DFT results

We ran DFT-r2SCAN on Sr2Pd4In3Bi (space group P-4m2) and found that its Sr 4d partial density of states at the Fermi level per eV per Sr atom is 0.33, its Pd 4d partial density of states at the Fermi level per eV per Pd atom is 0.19, its In 5s partial density of states at the Fermi level per eV per In atom is 0.076, its In 5p partial density of states at the Fermi level per eV per In atom is 0.49, its Bi 6s partial density of states at the Fermi level per eV per Bi atom is 0.042 and its Bi 6p partial density of states at the Fermi level per eV per Bi atom is 0.39.
We ran DFT-r2SCAN on La11Rh4Ag9 (space group Cmmm) and found that its La 5d partial density of states at the Fermi level per eV per La atom is 1.22, its La 4f partial density of states at the Fermi level per eV per La atom is 0.12, its Rh 4d partial density of states at the Fermi level per eV per Rh atom is 0.27 and its Ag 4d partial density of states at the Fermi level per eV per Ag atom is 0.065.
We ran DFT-r2SCAN on Y4PdAg3 (space group P4/mmm) and found that its Y 4d partial density of states at the Fermi level per eV per Y atom is 0.80, its Pd 4d partial density of states at the Fermi level per eV per Pd atom is 0.19 and its Ag 4d partial density of states at the Fermi level per eV per Ag atom is 0.064.
When BaIn2Si2 (space group Cmcm) is calculated with DFT-r2SCAN, the Ba 5d partial density of states at the Fermi level per eV per Ba atom is 0.16, the In 5s partial density of states at the Fermi level per eV per In atom is 0.032, the In 5p partial density of states at the Fermi level per eV per In atom is 0.15 and the Si 3p partial density of states at the Fermi level per eV per Si atom is 0.14.
We ran DFT-r2SCAN on Mn3As (space group Cmcm) and found that its Mn 3d partial density of states at the Fermi level per eV per Mn atom is 0.62, its As 4s partial density of states at the Fermi level per eV per As atom is 0.005 and its As 4p partial density of states at the Fermi level per eV per As atom is 0.065.
We ran DFT-r2SCAN on TaNbSi2As2 (space group P4mm) and found that its Ta 5d partial density of states at the Fermi level per eV per Ta atom is 0.35, its Nb 4d partial density of states at the Fermi level per eV per Nb atom is 0.42, its Si 3p partial density of states at the Fermi level per eV per Si atom is 0.054, its As 4s partial density of states at the Fermi level per eV per As atom is 0.022 and its As 4p partial density of states at the Fermi level per eV per As atom is 0.14.
We ran DFT-r2SCAN on RhAu4Zn5 (space group P4/mmm) and found that its Rh 4d partial density of states at the Fermi level per eV per Rh atom is 0.42, its Au 5d partial density of states at the Fermi level per eV per Au atom is 0.059 and its Zn 3d partial density of states at the Fermi level per eV per Zn atom is 0.007.
When PdAg2Au (space group I4/mmm) is calculated with DFT-r2SCAN, the Pd 4d partial density of states at the Fermi level per eV per Pd atom is 0.23, the Ag 4d partial density of states at the Fermi level per eV per Ag atom is 0.061 and the Au 5d partial density of states at the Fermi level per eV per Au atom is 0.055.
We ran DFT-r2SCAN on Sr3Ca4Sn3N2 (space group Cmmm) and found that its Sr 4d partial density of states at the Fermi level per eV per Sr atom is 0.10, its Ca 3d partial density of states at the Fermi level per eV per Ca atom is 0.079, its Sn 5s partial density of states at the Fermi level per eV per Sn atom is 0.041, its Sn 5p partial density of states at the Fermi level per eV per Sn atom is 0.35 and its N 2p partial density of states at the Fermi level per eV per N atom is 0.030.
We ran DFT-r2SCAN on Ca2MgAu2 (space group P4/mbm) and found that its Ca 3d partial density of states at the Fermi level per eV per Ca atom is 0.45 and its Au 5d partial density of states at the Fermi level per eV per Au atom is 0.038.
When Sc2MgIr4Al (space group P4/mmm) is calculated with DFT-r2SCAN, the Sc 3d partial density of states at the Fermi level per eV per Sc atom is 0.35, the Ir 5d partial density of states at the Fermi level per eV per Ir atom is 0.20 and the Al 3p partial density of states at the Fermi level per eV per Al atom is 0.35.
We ran DFT-r2SCAN on MnFe3P4 (space group Pm) and found that its Mn 3d partial density of states at the Fermi level per eV per Mn atom is 1.00, its Fe 3d partial density of states at the Fermi level per eV per Fe atom is 0.59 and its P 3p partial density of states at the Fermi level per eV per P atom is 0.088.